- BaSn2F6 (space group C2/c): r2SCAN CBM effective mass 1.30 m_e
- (CH3NH3)2NaRuBr6 (space group C2/m): r²SCAN+rVV10 magnetization 0.035 T